{"compound": "NaAgBeSiS4", "space_group": "C2221", "system": "(111) surface", "method": "DFT (r2SCAN)", "remark": "may be polar", "specific surface energy [J/m²]": 0.35}
{"compound": "Zr8Hf4C8S5", "space_group": "P-6m2", "method": "DFT (r2SCAN)", "volume [Å^3/atom]": 14.8}
{"compound": "trirutile Ta2ZnO6", "experiment": "Ta2ZnO6 (Pbcn): band gap = 4.36 eV", "method": "DD-RSH-CAM with spin-orbit coupling", "calculated E_g [eV]": 5.47}
{"compound": "Ni5PtZn2", "space_group": "I4/mmm", "system": "(100) surface", "method": "r2SCAN+rVV10", "specific surface energy [J/m²]": 2.30}
{"compound": "Ba3As2O8", "space_group": "R-3m", "method": "hybrid DFT (HSE06)", "min[E_CB2(k) − E_CB1(k)] for k near the CBM (HSE06, up to 5 eV) [eV]": 0.79}
{"compound": "Bi3SbS6", "space_group": "Pm", "method": "r2SCAN+rVV10", "density [g/cm³]": 6.05, "E_coh [eV/atom]": 3.28}
{"compound": "Ti9N10", "space_group": "R-3m", "method": "DFT (r2SCAN)", "calculated E_g [eV]": 0.00}
{"compound": "VHgO3", "space_group": "P-1", "method": "a fit to the RPA's screening (on r2SCAN's bands)", "inverse screening radius [Å⁻¹]": 1.35}
{"compound": "Mg6Ca12Sb4As2S9", "space_group": "C2/m", "method": "r2SCAN+rVV10", "shear modulus μ [GPa]": 36, "Young's modulus (Y) [GPa]": 88}
{"compound": "Mg8Nb7O23(SO4)N", "space_group": "Pm", "method": "r2SCANh", "volume [Å^3/atom]": 13.2}
{"compound": "Ca2SrGeI2", "space_group": "C2/m", "method": "G0W0 from r2SCAN (with r2SCAN's spin-orbit coupling added)", "calculated spin-orbit-corrected G0W0 minimum direct gap [eV]": 1.62, "calculated minimum direct gap minus fundamental gap from G0W0 with spin-orbit coupling [eV]": 0.13}
{"compound": "Al4Ga2Ru", "space_group": "Cmcm", "method": "DFT (r2SCAN)", "calculated E_g [eV]": 0.00}
{"compound": "Be2Pd3Th", "space_group": "P6/mmm", "method": "DFT (r2SCAN)", "B_0 [GPa]": 150}
{"compound": "BeZnO2", "space_group": "Pca2_1", "method": "hybrid DFT (HSE06)", "calculated E_g [eV]": 4.70}
{"compound": "CaAl2SiN4", "space_group": "P3121", "system": "(0001) surface", "method": "DFT (r2SCAN)", "remark": "may be polar", "specific surface energy [J/m²]": 2.78}
{"compound": "NaGaGeSe4", "space_group": "I-4", "method": "r2SCAN+rVV10", "shear modulus μ [GPa]": 9, "Young's modulus (Y) [GPa]": 24}
{"compound": "In14Hg6BaSe14", "space_group": "P-6", "method": "r2SCAN+rVV10", "ΔE_f [eV/atom]": -0.53}
{"compound": "Cs2GeO3", "space_group": "Cmcm", "method": "hybrid DFT (HSE06)", "calculated minimum direct energy gap [eV]": 4.65, "density [g/cm³]": 4.73, "energy relative to the most stable decomposition products [meV per atom]": 37}
{"compound": "Ge9As", "space_group": "R3m", "method": "r2SCAN+rVV10", "density [g/cm³]": 5.36, "energy relative to the most stable decomposition products [meV per atom]": 23, "E_coh [eV/atom]": 3.95, "electronic density of states at the Fermi level N(E_F) [per eV per atom]": 0.02}
{"compound": "CaScHf2N4", "space_group": "Imma", "method": "DFT (r2SCAN)", "B_0 [GPa]": 213}
{"compound": "Na2SO4", "space_group": "P6_222", "system": "(10-11) facet", "method": "r2SCAN+rVV10", "remark": "a learned potential puts a cut that couldn't be used 0.06 J/m² lower", "E_vac − E_VBM (semilocal DFT) [eV]": 5.52, "semi-local DFT electron affinity (EA) [eV]": 0.37}
{"compound": "TiGeSi", "space_group": "Cmcm", "system": "(130) facet", "method": "DFT (r2SCAN)", "work function [eV]": 4.26}
{"compound": "Mn3N", "space_group": "P4/nmm", "system": "(001) facet", "method": "DFT (r2SCAN)", "r2SCAN molecular adsorption energy of H2O [eV]": -0.45}
{"compound": "AlGa7Li5NaSb2Te12", "space_group": "P1", "method": "DFT (r2SCAN)", "shear modulus μ [GPa]": 16}